First-principles data

- Pt1 S3 Se1 Ti1 in Pm, No. 6: SCAN+rVV10 formation energy per atom -0.99 eV atom⁻¹
- Cu1 Pd2 Ta1 in I4/mmm, No. 139: PET-OMat-S (machine-learned potential) formation energy per atom -0.32 eV atom⁻¹
- O5 Pd2 Y2 in P4₂/m, No. 84: optB88-vdW (remark: doubtful: it includes the strain energy of another functional's geometry) formation energy per atom -2.58 eV atom⁻¹
- Bi1 Pd2 Y1 in Pm-3m, No. 221: WC (remark: doubtful: it includes the strain energy of another functional's geometry) formation energy per atom -0.66 eV atom⁻¹
- Al1 In4 P4 Sb1 in Imm2, No. 44: WC formation energy per atom -0.21 eV atom⁻¹
- BaTiP2 in P4/nmm: SOGGA (remark: doubtful: it includes the strain energy of another functional's geometry) formation energy per atom -1.04 eV atom⁻¹
- Bi3 K1 Mg4 in P4/mmm, No. 123: hybrid DFT (HSE06) (remark: doubtful: it includes the strain energy of another functional's geometry) formation energy per atom -0.44 eV atom⁻¹
- Ga3 Pt4 Y2 Zn1 in P-4m2, No. 115: SCAN (remark: doubtful: it includes the strain energy of another functional's geometry) formation energy per atom -1.14 eV atom⁻¹
- Cu1 Fe1 Ge2 La2 in P-6m2, No. 187: PET-OMat-S (machine-learned potential) formation energy per atom -0.53 eV atom⁻¹
- Nb5 Ni3 in P4/mmm, No. 123: DFT (PBEsol) formation energy per atom -0.13 eV atom⁻¹
- Ge1 Sn3 Te4 in P2/c, No. 13: DFT (PBEsol) formation energy per atom -0.23 eV atom⁻¹
- Ni1 Pt3 in P4/mmm, No. 123: DFT (PBEsol) (remark: not the ground state) formation energy per atom -0.05 eV atom⁻¹